r2SCAN with the gap of HSE06, with independent particles gives TiGeO4 (space group Cmmm) a film extinction coefficient at 633 nm of 0.00 and a refractive index n of the film at 633 nm of 2.25. r2SCAN with the gap of HSE06, with independent particles gives Sc2MoO6 (space group P4_2/mnm) a film extinction coefficient at 633 nm of 0.00 and a refractive index n of the film at 633 nm of 2.45. r2SCAN with the gap of HSE06, with independent particles predicts that BaCaTi2O6 (space group P4/mmm) has a film extinction coefficient at 633 nm of 0.00 and a refractive index n of the film at 633 nm of 2.34. r2SCAN with the gap of HSE06, with independent particles predicts that MgCdZn2S4 (space group I-42m) has a film extinction coefficient at 633 nm of 0.00 and a refractive index n of the film at 633 nm of 2.28. r2SCAN+rVV10 with the gap of HSE06, with independent particles predicts that Sc2GeTe4 (space group P2/m) has a film extinction coefficient at 633 nm of 0.75 and a refractive index n of the film at 633 nm of 5.00. r2SCAN with the gap of HSE06, with independent particles predicts that CaTi2SnO6 (space group Pmn2_1) has a film extinction coefficient at 633 nm of 0.00 and a refractive index n of the film at 633 nm of 2.53. r2SCAN with the gap of HSE06, with independent particles predicts that K2Pb2Ti2O7 (space group P-3) has a film extinction coefficient at 633 nm of 0.00 and a refractive index n of the film at 633 nm of 1.98. r2SCAN+rVV10 with the gap of HSE06, with independent particles gives Cd3BeTe4 (space group I-42m) a film extinction coefficient at 633 nm of 0.00 and a refractive index n of the film at 633 nm of 2.96. r2SCAN with the gap of HSE06, with independent particles gives YMoN3 (space group C2/c) a film extinction coefficient at 633 nm of 0.00 and a refractive index n of the film at 633 nm of 2.85. r2SCAN+rVV10 with the gap of HSE06, with independent particles predicts that Bi2GeO5 (space group Cmc21) has a film extinction coefficient at 633 nm of 0.00 and a refractive index n of the film at 633 nm of 2.23. r2SCAN+rVV10 with the gap of HSE06, with independent particles predicts that Mg2Cd2TeSe3 (space group P-4m2) has a film extinction coefficient at 633 nm of 0.00 and a refractive index n of the film at 633 nm of 2.53. r2SCAN+rVV10 with the gap of HSE06, with independent particles predicts that CuMg2AlSe4 (space group I-42m) has a film extinction coefficient at 633 nm of 0.00 and a refractive index n of the film at 633 nm of 2.37.